Calculated properties

Task: estimate the a fit to the RPA's screening (on r2SCAN's bands) result for CsSiBr3 (space group P21/m).
Answer: range-separation parameter 1.17 Å⁻¹

Task: estimate the DFT (r2SCAN) result for YInSe2 (space group P63/mmc).
Answer: mean atomic volume 28.6 Å^3/atom

Q: What does learned potential, on a structure that it relaxed and DFT didn't give for the (10-12) facet of NdNiSb (space group P63/mmc)?
A: The MLIP adsorption energy E_ads of H at the MLIP-relaxed geometry is -1.07 eV, the MLIP adsorption energy of CH3 (MLIP-relaxed structure) is -0.30 eV and the MLP-predicted E_ad of H minus that of CH3 on the MLP-relaxed structure is -0.77 eV.

Q: What does DFT (r2SCAN) give for Ba3HfTi2O9 (space group Cm)?
A: The mean atomic volume is 13.4 Å^3/atom.

Task: estimate the DFT (r2SCAN) result for LaOs4B4 (space group P42/n).
Answer: calculated density 13.47 g/cm³, energy relative to the most stable decomposition products -32 meV/atom, cohesive energy of the solid 7.23 eV per atom and DOS at the Fermi level 0.68 per eV per atom

Q: What does DFT (r2SCAN) give for CrNiSi2 (space group P21)?
A: The mean atomic volume is 11.4 Å^3/atom.

Task: estimate the r2SCAN+U ΔSCF result for calcium carbodiimide (space group R-3m).
Answer: Eu(II) luminescence Stokes shift 0.56 eV

Task: estimate the effective-mass theory with HSE06 parameters and dopant level result for GaP with 1.2×10¹⁶ cm⁻³ Mg at +0.45% strain (remark: the next with an even envelope).
Answer: energy gap to the next level 25.9 meV

Q: What does hybrid DFT (HSE06) give for PbGeS2 (space group P21)?
A: The calculated E_g (direct) is 1.63 eV.

Task: estimate the r2SCAN hyperfine tensors result for NV⁻ in diamond at (+0.5, +0.5, 0)% strain, 0.55% ¹³C.
Answer: average number of nuclear-spin memories per center 0.221

Q: What does r2SCAN+rVV10 give for the (110) facet of ScAu4 (space group I4/m)?
A: The vacuum work function is 4.85 eV.

Q: What does DFT (r2SCAN) give for Ra5Cl2F8 (space group R3m)?
A: The E_f is -3.80 eV per atom.